formula & symmetry & functional & ΔH_f [eV/atom] \\
\hline
Li2AgAsI6 & R3 & r²SCAN+rVV10 & -0.65 \\